Relaxed structures from a DFT study of the As vacancy at the perfect screw dislocation in GaAs (F-43m)

They can include metastable forms and reference structures, such as a clean host or a free molecule. Learned potentials proposed many of the starting structures, and made any amorphous part.

The defect in the dipole's cell (As287Ga288, charge +2), relaxed in r2SCAN:
575
Lattice="21.2493 -19.6576 2.0034 20.655 19.6576 -2.0062 0 0 16.0337" pbc="T T T"
Ga 30.105 10.235 -0.966
As 13.835 9.36 -0.777
As 27.775 9.465 -0.752
Ga 13.834 6.899 -0.693
As 25.468 6.179 -0.56
Ga 16.151 10.182 -0.61
Ga 23.123 10.26 -0.568
As 16.148 12.639 -0.578
Ga 25.429 13.559 -0.592
As 18.51 6.123 -0.511
Ga 20.82 6.963 -0.489
As 20.81 9.42 -0.534
As 23.113 12.718 -0.507
Ga 18.459 13.475 -0.48
Ga 18.539 3.67 -0.363
As 18.432 15.93 -0.331
Ga 20.734 16.783 -0.297
Ga 33.686 0.322 -0.008
Ga 40.73 0.403 0.031
As 20.658 19.232 -0.022
Ga 5.787 0.482 0.114
As 25.697 -3.658 0.386
Ga 14.121 -2.955 0.383
Ga 30.084 0.489 0.403
As 5.687 2.922 0.388
Ga 28 -2.799 0.467
Ga 35.976 3.624 0.457
Ga 8.003 3.694 0.621
As 11.852 -3.881 0.695
As 33.677 2.756 0.666
As 8.008 6.161 0.732
As 30.405 -6.938 0.826
Ga 11.811 -6.297 0.777
Ga 31.28 6.971 0.925
As 10.334 9.399 0.969
As 31.29 9.425 0.992
As 9.459 -6.967 1.123
Ga 10.328 6.937 1.057
Ga 32.706 -6.116 1.168
As 32.695 -3.635 1.231
As 28.936 6.268 1.234
Ga 12.663 10.175 1.187
As 12.726 2.783 1.327
Ga 28.943 3.848 1.322
Ga 26.615 10.283 1.294
As 15.016 6.091 1.356
As 17.322 9.379 1.412
As 24.296 9.455 1.42
As 26.615 12.744 1.364
Ga 14.979 13.447 1.416
Ga 7.039 -2.768 1.529
Ga 15.029 3.632 1.512
As 21.991 6.155 1.523
Ga 17.329 6.921 1.468
Ga 24.302 6.999 1.45
Ga 19.635 10.215 1.47
As 19.623 12.671 1.519
Ga 21.933 13.513 1.52
As 4.737 -3.638 1.588
Ga 35.021 -2.915 1.583
As 26.661 2.911 1.594
As 10.711 -0.567 1.662
As 19.71 2.85 1.678
Ga 22.011 3.699 1.666
As 21.894 15.967 1.681
Ga 12.946 0.368 1.918
Ga 26.61 0.443 1.913
As 17.505 -0.452 2.021
As 34.919 -0.473 1.957
As 24.344 -0.394 1.989
Ga 2.281 0.437 2.008
Ga 19.797 0.403 1.967
Ga 37.229 0.386 2.029
As 6.953 -0.333 2.099
As 20.005 -16.806 2.301
Ga 22.309 -15.953 2.312
As 22.194 -3.691 2.286
Ga 17.57 -2.904 2.275
Ga 24.491 -2.835 2.321
As 22.284 -13.499 2.45
As 19.923 -6.986 2.444
Ga 22.231 -6.145 2.445
As 15.27 -3.75 2.405
As 37.177 2.824 2.402
Ga 4.533 3.728 2.409
Ga 17.629 -12.737 2.501
Ga 24.596 -12.664 2.52
As 17.622 -10.281 2.55
As 24.593 -10.204 2.548
Ga 19.934 -9.443 2.497
Ga 15.28 -6.204 2.543
As 15.314 -13.574 2.605
As 26.909 -6.906 2.6
As 29.264 -3.621 2.59
Ga 10.612 -2.913 2.615
Ga 26.905 -9.363 2.677
As 9.174 3.01 2.723
Ga 12.966 -9.471 2.767
As 12.969 -7.023 2.778
Ga 29.235 -6.092 2.77
Ga 32.473 3.666 2.769
Ga 30.005 0.635 2.943
As 32.475 6.124 2.855
Ga 30.11 10.258 3.048
Ga 9.072 0.606 3.069
As 11.522 6.103 3.127
As 33.919 -7.03 3.158
Ga 8.288 -6.098 3.191
Ga 11.522 3.636 3.228
As 13.836 9.364 3.236
Ga 31.569 -2.9 3.298
As 30.125 3.037 3.282
Ga 13.842 6.906 3.321
Ga 27.774 7.029 3.285
As 27.78 9.48 3.277
As 8.314 -3.627 3.364
Ga 16.152 10.184 3.401
Ga 23.121 10.251 3.441
As 16.147 12.642 3.432
Ga 25.426 13.547 3.41
As 18.503 6.111 3.497
As 25.464 6.195 3.452
Ga 20.815 6.955 3.518
As 20.807 9.411 3.473
As 23.112 12.708 3.498
Ga 18.458 13.479 3.531
As 36.224 -3.756 3.556
Ga 3.541 -2.835 3.65
As 16.217 2.812 3.58
Ga 18.528 3.655 3.648
Ga 25.479 3.742 3.571
Ga 38.523 -2.906 3.694
As 23.181 2.892 3.691
As 18.425 15.936 3.685
Ga 20.726 16.789 3.72
As 27.901 -0.323 3.904
As 38.462 -0.454 3.965
As 3.38 -0.396 3.999
As 20.954 -0.423 3.998
Ga 16.268 0.373 3.968
Ga 23.225 0.443 3.966
Ga 40.751 0.403 4.014
As 20.628 19.237 4.011
As 13.94 -0.481 4.07
Ga 5.649 0.437 4.079
Ga 33.908 0.375 4.081
As 23.479 -16.772 4.293
Ga 18.832 -15.993 4.338
As 18.735 -3.725 4.294
Ga 21.032 -2.873 4.261
As 31.667 -0.561 4.29
Ga 18.761 -6.18 4.443
As 25.685 -3.641 4.382
Ga 14.079 -2.925 4.392
Ga 27.979 -2.762 4.416
As 5.706 2.905 4.398
As 18.805 -13.538 4.482
As 25.761 -13.476 4.53
Ga 21.116 -12.697 4.463
As 21.106 -10.239 4.503
Ga 23.419 -9.402 4.536
As 16.453 -7.018 4.533
As 23.409 -6.943 4.474
Ga 35.991 3.643 4.466
Ga 16.459 -9.472 4.571
Ga 25.721 -6.102 4.557
Ga 14.146 -12.751 4.653
Ga 28.074 -12.66 4.698
As 14.147 -10.302 4.721
As 28.075 -10.206 4.701
As 11.745 -3.659 4.682
As 33.687 2.792 4.654
Ga 7.995 3.828 4.681
As 30.409 -6.976 4.829
Ga 11.76 -6.143 4.778
As 7.985 6.249 4.755
Ga 30.4 -9.433 4.923
Ga 31.28 6.956 4.919
As 10.338 9.4 4.979
As 31.287 9.413 4.995
As 9.45 -6.938 5.142
Ga 10.331 6.943 5.063
Ga 32.76 -6.306 5.154
As 32.811 -3.889 5.209
Ga 12.671 10.147 5.222
Ga 28.945 3.736 5.345
As 28.955 6.191 5.25
Ga 26.602 10.292 5.308
As 12.719 2.733 5.366
As 15.01 6.073 5.371
As 17.323 9.37 5.419
As 24.291 9.451 5.433
As 26.599 12.744 5.381
Ga 14.988 13.435 5.437
Ga 7.06 -2.811 5.502
Ga 15.026 3.607 5.534
As 21.986 6.157 5.534
Ga 17.326 6.911 5.478
Ga 24.295 6.994 5.465
Ga 19.637 10.212 5.477
As 19.63 12.671 5.524
Ga 21.943 13.515 5.526
As 4.745 -3.656 5.586
Ga 35.073 -2.959 5.574
As 26.638 2.936 5.592
Ga 9.038 0.554 5.675
As 19.711 2.851 5.687
Ga 22.012 3.703 5.674
As 21.913 15.973 5.682
Ga 26.699 0.497 5.848
As 17.504 -0.458 5.975
As 35.14 -0.511 5.96
As 6.83 -0.39 6.029
As 24.415 -0.379 5.988
Ga 19.786 0.402 5.955
Ga 37.38 0.379 6.029
Ga 12.851 0.328 6.134
Ga 2.271 0.436 6.06
As 20.011 -16.808 6.305
Ga 22.312 -15.961 6.316
As 22.203 -3.683 6.301
Ga 17.562 -2.907 6.273
Ga 24.5 -2.824 6.328
As 15.264 -3.758 6.387
As 37.2 2.813 6.397
Ga 4.529 3.724 6.393
As 22.287 -13.505 6.457
Ga 17.634 -12.73 6.51
Ga 24.597 -12.668 6.529
Ga 19.938 -9.437 6.508
As 19.927 -6.98 6.458
Ga 15.278 -6.212 6.539
Ga 22.236 -6.14 6.456
As 29.202 -3.678 6.545
As 15.32 -13.561 6.621
As 17.625 -10.274 6.563
As 24.586 -10.213 6.555
As 26.893 -6.94 6.598
Ga 12.962 -9.475 6.741
Ga 26.903 -9.398 6.677
As 12.96 -7.022 6.726
As 9.169 2.867 6.655
Ga 29.211 -6.138 6.759
Ga 10.61 -3.014 6.829
Ga 32.452 3.654 6.768
As 31.678 -0.627 6.856
As 32.461 6.114 6.859
Ga 31.531 -3.056 7.067
As 10.696 -0.589 7.085
As 11.506 6.099 7.133
Ga 30.105 10.239 7.055
As 33.934 -7.065 7.2
Ga 8.267 -6.104 7.215
Ga 11.478 3.636 7.205
As 30.128 2.912 7.319
Ga 13.836 6.886 7.335
Ga 27.772 7.023 7.268
As 13.839 9.343 7.26
As 27.775 9.469 7.275
As 8.27 -3.647 7.406
Ga 16.156 10.168 7.41
As 16.157 12.625 7.443
Ga 25.43 13.559 7.428
As 18.51 6.123 7.508
As 25.466 6.184 7.463
Ga 20.819 6.963 7.53
As 20.81 9.419 7.485
Ga 23.123 10.26 7.451
As 23.114 12.718 7.511
Ga 18.466 13.469 7.539
As 36.217 -3.764 7.59
As 16.241 2.816 7.599
Ga 25.484 3.73 7.608
Ga 38.517 -2.913 7.718
Ga 3.562 -2.827 7.651
As 23.182 2.89 7.702
Ga 18.539 3.67 7.658
As 18.443 15.925 7.689
Ga 20.743 16.781 7.722
As 27.754 -0.392 7.943
Ga 33.793 0.338 7.865
As 38.429 -0.466 8.04
As 3.484 -0.383 8.011
As 20.948 -0.416 8.004
Ga 16.428 0.38 7.974
Ga 23.244 0.442 7.962
As 20.658 19.231 7.998
As 14.188 -0.504 8.058
Ga 40.719 0.4 8.06
Ga 5.789 0.481 8.132
Ga 29.968 0.562 8.076
As 23.472 -16.77 8.307
Ga 18.843 -15.987 8.344
As 18.727 -3.717 8.302
Ga 21.028 -2.867 8.271
As 25.681 -3.663 8.392
Ga 14.122 -2.954 8.402
Ga 27.982 -2.819 8.419
As 5.687 2.921 8.406
As 18.81 -13.536 8.489
As 25.761 -13.478 8.543
Ga 21.12 -12.697 8.469
As 21.108 -10.242 8.511
Ga 23.419 -9.407 8.545
As 16.442 -7.012 8.543
As 23.407 -6.95 8.483
Ga 18.753 -6.174 8.452
Ga 35.989 3.613 8.45
Ga 16.449 -9.469 8.58
Ga 25.719 -6.121 8.56
As 33.676 2.737 8.615
Ga 8.003 3.692 8.639
Ga 14.134 -12.741 8.66
Ga 28.069 -12.644 8.743
As 14.126 -10.28 8.728
As 28.07 -10.194 8.726
As 11.853 -3.88 8.714
As 30.398 -6.974 8.831
Ga 11.811 -6.295 8.795
As 8.008 6.16 8.751
Ga 30.404 -9.438 8.935
Ga 31.291 6.959 8.932
As 10.333 9.397 8.991
As 31.291 9.414 9.007
As 9.459 -6.965 9.143
Ga 32.733 -6.255 9.145
As 32.751 -3.77 9.141
Ga 10.328 6.934 9.076
Ga 12.661 10.171 9.22
As 12.725 2.784 9.346
Ga 28.965 3.822 9.335
As 28.949 6.245 9.25
Ga 26.614 10.282 9.318
As 15.015 6.091 9.385
As 17.323 9.376 9.435
As 24.295 9.455 9.441
As 26.615 12.744 9.386
Ga 14.985 13.429 9.431
Ga 7.041 -2.767 9.546
Ga 15.028 3.632 9.536
As 21.991 6.156 9.543
Ga 17.33 6.919 9.489
Ga 24.301 6.999 9.473
Ga 19.636 10.213 9.489
As 19.626 12.67 9.54
Ga 21.935 13.513 9.539
As 4.739 -3.638 9.606
Ga 35.048 -2.956 9.601
As 26.675 2.909 9.607
As 10.711 -0.567 9.679
As 19.713 2.851 9.699
Ga 22.014 3.7 9.689
As 21.899 15.966 9.7
Ga 12.945 0.369 9.936
As 17.508 -0.452 10.044
As 34.813 -0.505 9.962
As 24.381 -0.392 10.023
Ga 2.282 0.438 10.026
Ga 19.8 0.404 9.995
Ga 26.654 0.444 9.953
As 6.957 -0.332 10.116
Ga 37.198 0.367 10.053
As 20.004 -16.808 10.319
Ga 22.309 -15.956 10.331
As 22.207 -3.687 10.307
Ga 17.571 -2.904 10.295
As 15.271 -3.751 10.423
Ga 24.511 -2.837 10.35
As 37.16 2.809 10.415
Ga 4.535 3.73 10.427
As 22.282 -13.502 10.468
Ga 17.627 -12.743 10.515
Ga 24.594 -12.669 10.538
Ga 19.934 -9.444 10.514
As 19.925 -6.986 10.462
Ga 22.235 -6.143 10.465
As 15.309 -13.583 10.615
As 17.621 -10.285 10.566
As 24.587 -10.21 10.566
As 26.889 -6.923 10.615
Ga 15.28 -6.205 10.561
As 29.18 -3.67 10.592
Ga 10.611 -2.912 10.633
Ga 29.88 0.653 10.633
Ga 26.901 -9.38 10.694
As 9.175 3.013 10.741
Ga 32.483 3.633 10.731
Ga 12.967 -9.475 10.783
As 12.97 -7.026 10.796
Ga 29.222 -6.164 10.784
As 32.474 6.096 10.864
Ga 31.523 -3.396 11.138
Ga 9.075 0.608 11.087
As 11.521 6.108 11.148
Ga 30.111 10.249 11.064
As 33.913 -7.026 11.197
Ga 8.288 -6.098 11.211
Ga 11.523 3.639 11.247
As 30.153 2.965 11.308
Ga 13.838 6.917 11.346
Ga 27.783 7.006 11.306
As 13.83 9.381 11.271
As 27.784 9.462 11.293
As 8.314 -3.627 11.383
Ga 16.152 10.186 11.421
Ga 25.426 13.55 11.428
As 18.503 6.112 11.516
As 25.469 6.186 11.47
Ga 20.814 6.956 11.536
As 20.807 9.412 11.492
Ga 23.12 10.252 11.46
As 16.143 12.644 11.457
As 23.112 12.709 11.517
Ga 18.456 13.48 11.549
As 36.235 -3.772 11.575
As 16.217 2.81 11.598
Ga 25.493 3.733 11.596
Ga 38.535 -2.909 11.711
Ga 3.544 -2.834 11.667
As 23.191 2.888 11.71
Ga 18.527 3.656 11.666
As 18.425 15.936 11.706
Ga 20.727 16.79 11.737
As 38.445 -0.459 11.984
As 3.385 -0.394 12.014
As 20.976 -0.422 12.019
As 28.017 -0.364 11.952
Ga 16.264 0.371 11.986
Ga 23.256 0.44 12.004
Ga 40.744 0.403 12.027
As 20.632 19.239 12.019
As 13.937 -0.482 12.086
Ga 5.653 0.439 12.094
Ga 34.147 0.513 12.16
As 23.48 -16.771 12.312
As 18.742 -3.726 12.311
Ga 21.041 -2.873 12.283
Ga 18.826 -16.003 12.355
As 25.711 -3.638 12.409
Ga 14.077 -2.927 12.409
As 5.71 2.908 12.415
As 18.797 -13.546 12.499
As 25.763 -13.473 12.548
Ga 21.112 -12.701 12.481
As 21.105 -10.242 12.52
As 16.454 -7.022 12.55
As 23.414 -6.941 12.493
Ga 18.762 -6.182 12.461
Ga 28.029 -2.802 12.522
Ga 35.989 3.635 12.486
Ga 16.456 -9.478 12.587
Ga 23.42 -9.402 12.555
Ga 25.728 -6.1 12.586
Ga 14.143 -12.765 12.664
Ga 28.077 -12.655 12.717
As 14.144 -10.313 12.736
As 28.077 -10.199 12.721
As 11.744 -3.662 12.699
As 33.636 2.829 12.694
Ga 7.998 3.834 12.699
Ga 11.759 -6.146 12.795
As 7.988 6.257 12.773
Ga 30.404 -9.424 12.945
As 30.404 -6.96 12.859
Ga 31.279 6.937 12.939
As 10.336 9.419 13.001
As 31.288 9.398 13.009
Ga 10.334 6.957 13.082
As 9.45 -6.945 13.158
Ga 32.739 -6.216 13.165
As 32.738 -3.738 13.244
Ga 12.653 10.215 13.236
As 28.965 6.149 13.264
Ga 26.603 10.289 13.319
As 12.719 2.733 13.383
Ga 28.965 3.683 13.42
As 15.011 6.074 13.386
As 17.322 9.374 13.437
As 24.292 9.448 13.448
As 26.599 12.741 13.394
Ga 7.06 -2.809 13.52
Ga 15.025 3.608 13.55
As 21.986 6.156 13.549
Ga 17.325 6.914 13.495
Ga 24.296 6.991 13.481
Ga 19.636 10.214 13.494
As 19.628 12.673 13.542
Ga 14.974 13.46 13.451
Ga 21.94 13.518 13.543
As 4.745 -3.654 13.605
Ga 35.076 -2.939 13.56
As 26.648 2.917 13.615
Ga 9.039 0.556 13.693
As 19.712 2.85 13.701
Ga 22.014 3.703 13.69
As 21.91 15.975 13.7
Ga 26.794 0.486 13.927
As 17.503 -0.461 13.987
As 6.831 -0.388 14.045
As 24.477 -0.38 14.01
Ga 19.785 0.4 13.965
As 35.105 -0.522 14.069
Ga 12.849 0.328 14.15
Ga 2.274 0.438 14.07
Ga 37.369 0.372 14.055
As 20.003 -16.809 14.325
Ga 22.309 -15.96 14.333
As 22.217 -3.681 14.319
Ga 17.561 -2.91 14.287
As 15.263 -3.761 14.402
Ga 24.521 -2.825 14.36
As 37.184 2.808 14.425
Ga 4.531 3.729 14.408
As 22.287 -13.504 14.474
Ga 17.629 -12.737 14.529
Ga 24.6 -12.662 14.546
Ga 19.936 -9.44 14.526
As 19.929 -6.982 14.475
Ga 22.24 -6.139 14.476
As 15.309 -13.567 14.64
As 17.622 -10.279 14.58
As 24.593 -10.205 14.573
As 26.91 -6.918 14.623
Ga 15.276 -6.215 14.555
As 29.256 -3.622 14.62
Ga 26.911 -9.381 14.698
As 12.959 -7.028 14.741
As 9.17 2.87 14.672
Ga 12.96 -9.483 14.757
Ga 29.227 -6.087 14.796
Ga 10.608 -3.014 14.845
As 31.675 -0.382 14.863
Ga 32.379 3.661 14.909
As 32.457 6.118 14.889
As 10.694 -0.589 15.102
As 11.506 6.103 15.148
As 33.895 -6.972 15.236
Ga 8.267 -6.106 15.229
Ga 31.553 -2.77 15.172
Ga 11.479 3.639 15.22
Ga 27.774 7.017 15.277
As 8.27 -3.649 15.422
As 30.098 2.846 15.412
As 36.191 -3.746 15.602
As 16.242 2.814 15.611
Ga 25.484 3.724 15.631
Ga 38.501 -2.907 15.73
Ga 3.559 -2.825 15.668
As 23.179 2.886 15.713
As 3.482 -0.381 16.026
As 20.944 -0.419 16.006
As 27.833 -0.375 16.026
Ga 16.427 0.378 15.986
Ga 23.242 0.435 15.96
As 14.187 -0.505 16.072
As 38.447 -0.461 16.053
As 23.473 -16.768 16.323
As 18.725 -3.719 16.315
Ga 21.026 -2.869 16.282
Ga 18.831 -15.99 16.364
As 18.807 -13.538 16.507
Ga 21.118 -12.698 16.486
As 21.108 -10.243 16.527
As 23.411 -6.948 16.502
Ga 18.752 -6.176 16.468
As 25.765 -13.472 16.559
Ga 16.447 -9.471 16.598
Ga 23.421 -9.405 16.563
As 16.441 -7.013 16.559
Ga 25.723 -6.112 16.587
Ga 14.13 -12.743 16.688
As 14.125 -10.281 16.746
As 28.077 -10.18 16.745
Ga 28.072 -12.632 16.76
Ga 30.407 -9.405 16.957
